Simulation summary

We ran harmonic transition-state theory on r²SCAN+rVV10//rev-vdW-DF2 on Ti(NH3)F4* → Ti(NH3)F3* + F* on N/Ti-terminated TiN(100) (remark: the same calculation in rev-vdW-DF2 missed its lab check on barriers) and found that its log10 of the forward rate coefficient in s⁻¹ at 200 °C is -5.2, its log10 of the forward rate coefficient in s⁻¹ at 300 °C is -2.3 and its log10 of the forward rate coefficient in s⁻¹ at 400 °C is -0.2.

We ran transition-state theory on HSE06-D3(BJ)//r²SCAN+rVV10 on HfCl4 adsorbed on a full inhibitor layer of (dimethylamino)trimethylsilane (bound by SiMe3(NMe2) + H* → SiC3H9* + C2H7N; 3.4 per nm²) on amorphous InGaZnO4 with 6.9 OH per 100 Å² of surface (cell footprint 1.16 nm², gas pressure set to 10 Pa) (remark: not checked against measurements; one patch of a glass that a learned potential made; the slab has a lower form; with estimated vibrations) and found that its lg θeq for molecular adsorption at 250 °C, with no reactions considered is -8.8.

When an ordered monolayer of the alkyne C8H6 (R-C≡CH → RCC* + ½ H2, R = phenyl) on adsorbate-free Cu(111) surface (grafting density 4.55 molecules/nm², 2 per simulation cell) is calculated with r²SCAN+rVV10 on rev-vdW-DF2 geometries (remark: this kind of calculation missed its lab check; such changes were mostly too negative), the work-function modification Δϕ due to the coating is -1.88 eV.

We ran r²SCAN+rVV10 on the ligand transfer O* + Hacac → O-H* + acac*, which hands acac to a top Ga atom (originally bonded to 3 O) on bare beta-Ga2O3(010) (1.37 nm² surface cell) (remark: the surface is metastable, as it has a lower form) and found that its r(O–Ga) for the newly formed bond, product is 2.30 Å and its r(H–O) for the newly formed bond, product is 0.96 Å.

We ran HSE06 on r²SCAN geometries on vacancy-assisted cobalt migration in cubic NbC [No. 225] (substituting for C, as a complex with a vacant C site) (remark: not checked against measurements; a hybrid on so coarse a k-mesh is unreliable in a metal; activation energies built on it missed their lab check) and found that its migration energy for three-dimensional diffusion is 2.33 eV.

When an O atom (bonded to 1 In and 2 Zn; 3.51 Å from the defect) at an O vacancy (charge 0; the missing O was bonded to 2 In and 2 Zn; nearest metals In at 1.7 Å, Zn at 2.2 Å, In at 2.4 Å, Zn at 2.6 Å and Zn at 3.3 Å) in amorphous InZnO_x (In/Zn = 2/1) is calculated with HSE06 on r²SCAN geometries (remark: such values missed their lab check; a learned potential made the glass), the electric quadrupole coupling constant C_Q of the O-17 nucleus is 5.25 MHz.

When the reaction MoOCl4 → MoOCl2* + Cl* + Cl* (in which further bonds part too, opening one of the surface's Si-O bonds) on dried amorphous SiO2 with 1.4 × 10¹⁴ free OH/cm² and strained, exposed surface Si (1.45 nm² supercell) is calculated with optB88-vdW//r²SCAN+rVV10 (remark: not checked against measurements; one patch of a glass that a learned potential made; other bonds change too; the slab has a lower form), the final-state energy with products adsorbed, relative to reactants at infinite separation is -3.58 eV.

When a C atom (in C5H8O2; bonded to O and 2 C, and to Si of the surface) of reacted acetylacetone (enol) (inserted into a surface Si-Si bond) on Si(100)-2×1 surface saturated with H–Si–Si–NH2 dimers, all oriented the same way within a row (adsorbed at an areal density of 0.85/nm²) is calculated with HSE06 ΔSCF on r²SCAN+rVV10 geometries (remark: not checked against measurements; other products may be lower), the EB(C 1s) − EB(C 1s of Hacac gas, site bonded to O and 2 C with heavy atoms at 1.25, 1.43 and 1.50 Å) is -2.72 eV.

When the reaction AlH(CH3)2* → Al(CH3)2* + H* on Al-terminated θ-CuAl2(001) precovered with 6.8 CH3 per nm² (surface cell area 1.46 nm²) is calculated with rev-vdW-DF2 (remark: the barrier may be too high, as the path starts above the reactants' lowest state; the surface itself rearranges; the layer rearranges into a higher form than its reference, and a lower one may exist), the length of the breaking Al-H bond in the transition state is 2.45 Å, the magnitude of the imaginary frequency at the transition state in the rigid-slab approximation is 444 cm^-1, the net adsorbate charge at the transition state from Bader analysis is -0.27 e and the ΔZPE‡ (forward) is -0.04 eV.

When the reaction O-H* + Ru(EtCp)2 → O-Ru(EtCp)* + EtCpH (Ru(EtCp)2 = bis(ethylcyclopentadienyl)ruthenium) at a full inhibitor layer of aniline (bound by aniline + OH* → C6H6N* + H2O; 2.7 per nm²) on amorphous TiO2 with 4.1 OH per 100 Å² of surface (cell footprint 1.46 nm², gas pressure set to 10 Pa) is calculated with transition-state theory on HSE06-D3(BJ)//r²SCAN+rVV10 (remark: not checked against measurements; one patch of a glass that a learned potential made; with estimated vibrations), the log k (base 10, k in s⁻¹) for the surface reaction from the adsorbed state at 250 °C is -15.0.

We ran r²SCAN+rVV10 on charge-compensated Ni-doped tetragonal HfO2 (P42/nmc) with Ni on 6.25% of cation sites and vacancies on 3.12% of O sites (fully relaxed, single Hf30Ni2O62 SQS) (remark: not checked against measurements; the tetragonal cell is distorted, and is tetragonal only on average) and found that its shortest pseudocubic lattice parameter is 5.050 Å, its length of the middle pseudocubic axis is 5.058 Å and its length of the longest pseudocubic cell edge is 5.132 Å.

When Cr3Si-type Mo3Si (at the r2SCAN equilibrium geometry) is calculated with LAK + Boltzmann transport with a constant relaxation time (remark: the same calculation in r2SCAN missed its lab check on Hall coefficients for a constant mean free path; the mean Hall coefficient's sign depends on the scattering that is assumed), the weak-field ordinary Hall coefficient at 295 K is 0.147 ×10⁻¹⁰ m³/C.

When the gas-phase dissociative ionization e⁻ + InMe3(CO) → InMe3 + CO⁺ + 2 e⁻ is calculated with ωB97M-V//ωB97X-D3(BJ) (remark: not checked against measurements), the thermodynamic energy threshold E_thr at 0 K is 14.38 eV.

When the aqueous cleavage of the Si-O bond of Si(OPO(OH)2)(OSiH3)2-OSiH3 (a cluster model of SiO2) by water (associative route in pure H₂O, 3 explicit waters in addition to the reactants) is calculated with ωB97M-V/SMD//B3LYP-D4 (remark: this method missed its lab check), the electronic energy of the pre-reaction complex with respect to the separated reactants is -65.5 kJ/mol, the electronic energy of TS1 (Si–O bond formation) relative to the isolated reactants is -42.1 kJ/mol, the electronic energy of formation of the first intermediate (adduct) from the isolated reactants is -43.5 kJ/mol, the electronic energy of the second transition state (hydrogen transfer) with respect to the isolated reactants is -23.1 kJ/mol, the E_elec rel. to isolated reactants (2nd intermediate, adduct) is -36.7 kJ/mol and the electronic energy of TS3 (H transfer) relative to the separated reactants is -24.4 kJ/mol.

When an intermediate of the gas-phase ligand exchange In(CH3)3 + AlH(CH3)2 → InH(CH3)2 + Al(CH3)3 (singlet, with both the old and the new bonds) is calculated with ωB97M-V//ωB97X-D3(BJ) (remark: not checked against measurements), the enthalpy relative to the separated reactants at 298 K is -100.5 kJ/mol.

We ran r²SCAN+rVV10 on the reaction N-H* + Hf(NMe2)4 → N-Hf(NMe2)3* + HNMe2 (Hf(NMe2)4 = tetrakis(dimethylamido)hafnium) at a full inhibitor layer of acetylacetone (enol) (bound by Hacac + NH2* → C5H7O2* + NH3; 3.4 per nm²), less one molecule per cell, on a-Si3N4 surface bearing 4.3 NH2 groups and 4.3 NH groups per nm² (1.16 nm² supercell) (remark: one patch of a glass that a learned potential made; the slab has a lower form) and found that its reacting H-N distance at the transition state, shortest of 4 is 1.06 Å, its longest of the 4 reacting H–N distances at the transition state is 1.66 Å, its shorter of the two Hf-N distances involved in the reaction at the transition state is 2.22 Å and its longer reacting Hf-N distance at the transition state is 2.62 Å.

When the I-loss channel forming BBr2⁻ in DEA to gaseous BBr2I is calculated with CCSD(T)//ωB97X-D3(BJ) (remark: not checked against measurements), the thermodynamic energy threshold E_thr at 0 K is 1.62 eV.

When Ge at the (10-11)[1-210] symmetric tilt grain boundary in hcp Ru (substituting on the most compressed Ru site, one solute atom per 0.66 nm²) is calculated with r2SCAN (remark: this method missed its lab check), the solute segregation energy, referenced to a substitutional site in bulk Ru (negative values favour segregation) is -0.71 eV.

When a parallel vdW bilayer with the lower MoS2 layer on AbA sites and the upper WS2 layer on CaC sites (sites lettered from the bottom, anions in capitals, strained to a common lattice, doped by two symmetric gates, carriers at 300 K, atoms held fixed, steps are vacuum above minus below, each extrapolated to the plane midway between the outermost atoms) is calculated with r²SCAN+rVV10 (remark: this method missed its lab check), the ΔV at ne = 3×10¹³ cm⁻² is 320.6 mV.

When the aqueous cleavage of the Si-O bond of Si(OSiH3)2F-OSiH3 (a cluster model of SiO2) by water (3 further explicit waters, in pure water, associative path) is calculated with PBE0-D3(BJ)/SMD//B3LYP-D4 (remark: this method missed its lab check), the Gibbs energy of activation at 25 °C taken as the largest increase from the reactants or any preceding minimum is 62.0 kJ/mol and the log10 of the reaction rate per bond in 1/s from the Eyring equation for pure water at 25 °C is 1.9.

When the step NH3* + O* → NH2* + OH* on the Al-terminated γ-TiAl(110) surface is calculated with harmonic transition-state theory on rev-vdW-DF2 (remark: this method missed its lab check on barriers; the surface itself rearranges), the log₁₀(k_−1/s⁻¹), reverse step, per site with θ = 1 for each reacting adsorbate, T = 300 °C is 8.3.

When Mg-doped wurtzite ZnO with Mg on 16.7% of cation sites ((0001) film, in-plane biaxial strain +1%, a single quasi-random Zn40Mg8O48 configuration, best (lowest) unconstrained path found for reversing P in 48 f.u.) is calculated with r²SCAN+rVV10, the volume per cation at the transition state is 23.90 Å³, the transition-state c/a ratio is 1.587 and the calculated band gap Eg (at the transition state) is 1.6 eV.

We ran r²SCAN+rVV10 on a free-standing (100) film of 6 cation layers cut from rutile (P42/mnm) SnO2 (2×1 cell, with 2 × (O replaced by NH) on each face per 30 Å² cell) (remark: not checked against measurements; sensitive to the arrangement of H; the k-mesh can miss a band edge) and found that its ionization energy of the surface with the higher vacuum level is 6.84 eV, its ionisation potential referenced to the lower of the two faces' vacuum levels is 5.79 eV, its electron affinity Eea of the termination with the higher vacuum energy is 5.08 eV, its electron affinity relative to the lower of the film's two vacuum levels is 4.04 eV and its calculated band gap Eg (counting any surface states) is 1.8 eV.

We ran ωB97X-D3(BJ) on gaseous TaFCl4⁻ (doublet, anion of: tetrachlorofluorotantalum) and found that its Hirshfeld charge of the tantalum atom is 0.47 e, its Hirshfeld charge of the fluorine atom is -0.23 e, its minimum Hirshfeld charge on a single Cl atom is -0.35 e, its maximum Cl partial atomic charge (Hirshfeld) is -0.26 e, its unpaired spin population on tantalum from Hirshfeld analysis is 0.78 and its unpaired spin population on fluorine from Hirshfeld analysis is 0.00.